Calculated properties

With r2SCAN ΔSCF on HSE06 geometries, we obtain for an O atom (bonded to 1 H at 1.03 Å and 3 In at 2.15 to 2.22 Å; bonded to the added H; 5.0 Å into the amorphous In2O3 from the interface) at N on O's site with added H (charge +6; 4.6 Å into the amorphous In2O3 from the interface) in a stack of all-amorphous HfO2-on-In2O3 stack (remark: atoms' shifts narrowly missed their lab check; one small model of the interface; includes a wider rearrangement of the stack; an unsure alignment; atoms move off their sites) a ΔEB(O 1s) referenced to the average line position inside the a-In2O3 layer without the defect of 1.14 eV.
With r2SCAN ΔSCF on r2SCAN+rVV10 geometries, we obtain for an O atom (bonded to C, and to Al of the surface; O-C 1.24 Å, O-surface Al 1.95 Å) of intact adsorbed dicobalt hexacarbonyl tert-butylacetylene on clean (0001)-oriented α-Al2O3 surface (coverage = 0.73/nm2) (remark: not checked against measurements; a bond of the surface opens; less sure, as electrons probably drifted into a level that the hole pulls down) a core-level O 1s binding-energy shift (relative to O bonded to C in gaseous CCTBA) of -1.77 eV and a final-state (screening) part of the O 1s shift (relative to O bonded to C in gaseous CCTBA) of -0.74 eV.